Compound  Symmetry  System  Method  Remark  Electron work function [eV]  observed
Cu₂AgPt (11-20)  R-3m  5.4-Å-thick slab  r²SCAN  -  4.5  -
Co₃WTi₄ (110)  P4/mmm  4.3-Å-thick slab  r2SCAN+rVV10  -  4.2  -
ZrTe2  P63mc  sheet, 1 layer  HSE06+D3(BJ)  -  4.9  -
AlCr₄  -  (110) slab, film thickness ~9 Å, {310}-oriented with respect to the parent cubic axes, Mo in place of the outermost Cr  LDA  -  4.0  -
ZrSc₂N₃ (001)  Immm  14.3-Å-thick slab  GGA-PBEsol  -  2.4  -
TaCoNi  I4mm  (100) surface, 4.7 Å film  GGA-PBEsol  -  4.4  -
ZrScS (100)  P4/nmm  3.6-Å-thick slab  GGA-PBEsol  -  3.3  -
SnTiZr  -  (001) slab, around 8 Å in thickness, indices relative to the ordered structure's axes, outermost Sn exchanged for Pb  LDA  -  3.8  -
NbTiSi₄ (100)  C2/m  6.8-Å-thick slab  HSE12s  -  4.3  -
FeCoSi  -  (010) film, about 7 Å thick, with Hf for the outermost Co  r²SCAN  doubtful  3.7  -
NbNiAs  Pnma  (100) surface, 9.4 Å film  GGA-PBEsol  -  4.9  -
ordered Ba₀.₅Ca₀.₅ZnSn (11-20)  P-3m1  4.7-Å-thick slab  GGA-PBEsol  -  3.3  -
Co₃Fe₂  -  (0001) slab, slab thickness ca. 8 Å, Miller indices {111} referred to the underlying cubic lattice  HSE  doubtful: the result may owe much to the strain of another method's geometry  3.9  -
Au₃Pt₂ (10-11)  R-3m  7.3-Å-thick slab  HSE  -  5.5  -
Cu₄Ta₅Ge₄ (101)  I4/m  3.4-Å-thick slab  GGA-PBEsol  -  4.4  -
tantalum ditelluride (TaTe₂)  P-6m2  two-dimensional crystal, 2L  HSE06+D3(BJ)  -  5.1  -
GaPdSc (001)  Pnma  15.0-Å-thick slab  SOGGA  -  4.5  -
GaCo₃Sc₂ (10-10)  P6₃/mmc  12.9-Å-thick slab  HISS  -  3.4  -
ordered Zr₀.₅Ti₀.₅Si₂ (100)  Pmma  10.8-Å-thick slab  GGA-PBEsol  -  4.4  -
VO2  Cmcm  (110) surface, 9.3 Å film  WC  -  4.2  VO2 (P21/c): work function 4.81 eV
Au₂Ti (101)  I4/mmm  9.5-Å-thick slab  HSE  doubtful  4.7  -
Cu₂Mg₂Ca (001)  C2/m  10.0-Å-thick slab  r2SCAN+D3(BJ)  -  3.3  -
W₅Ta₂ (0001)  R-3m  19.3-Å-thick slab  GGA-PBEsol  -  4.3  -
Ni₂Co₃ (0001)  R-3m  10.0-Å-thick slab  GGA-PBEsol  -  5.1  -
InAg₄Sc₅ (110)  P4/mmm  9.6-Å-thick slab  LDA  -  3.9  -
Pt₂Hf₃Sc  -  (110) slab, around 8 Å in thickness, indices relative to the ordered structure's axes, outermost Sc exchanged for Y  mBEEF  -  3.1  -
ordered Y₂AgIn₀.₅Ga₀.₅ (11-20)  R-3m  12.8-Å-thick slab  BEEF-vdW  -  3.7  -
In₂Hf₆S (111)  Fm-3m  10.5-Å-thick slab  GGA-PBEsol  -  4.1  -
Co2Hf3Si4  C2/m  (110) surface, 10.7 Å film  HSE  -  3.7  -
Ta₂HfN (100)  P4/nmm  8.1-Å-thick slab  HSE  -  3.5  -
Mo₂WO₆ (001)  P4₂/mnm  12.1-Å-thick slab  GGA-PBEsol  -  3.6  -
AgPd₄O₈ (110)  C2/m  15.6-Å-thick slab  r²SCAN  -  6.6  -